Simulation summary

Calculations on ZrSnS4 (I-4) with DFT (PBEsol) yield a directionally averaged long-wavelength refractive index of 2.477. Calculations on layered α-lithium metaaluminate with DFT (PBEsol) yield a directionally averaged long-wavelength refractive index of 1.764 and a birefringence (n_e − n_o) of -0.053. In the lab, LiAlO2 (phase not stated) shows a refractive index of 1.6223 (at 589 nm, middle principal value). Calculations on MgSiS3 (R-3) with DFT (PBEsol) yield a directionally averaged long-wavelength refractive index of 2.720. With DFT (PBEsol), we obtain for rhombohedral ordered Sc₀.₅In₀.₅N (No. 160) a directionally averaged long-wavelength refractive index of 2.668. With DFT (PBEsol), we obtain for tetragonal BPSe₄ (No. 82) a directionally averaged long-wavelength refractive index of 2.916. Calculations on rhombohedral N₂ScY (No. 160) with DFT (PBEsol) yield a directionally averaged long-wavelength refractive index of 2.612 and a birefringence (n_e − n_o) of -0.023. Calculations on half-Heusler GeHfPt with DFT (PBEsol) yield a directionally averaged long-wavelength refractive index of 4.105 and a birefringence (n_e − n_o) of 0.000. Calculations on monoclinic Al₂As₂GaP (No. 8) with DFT (PBEsol) yield a directionally averaged long-wavelength refractive index of 3.182. With DFT (PBEsol), we obtain for trigonal LuO₃Y (No. 156) a directionally averaged long-wavelength refractive index of 2.137 and a birefringence (n_e − n_o) of -0.038.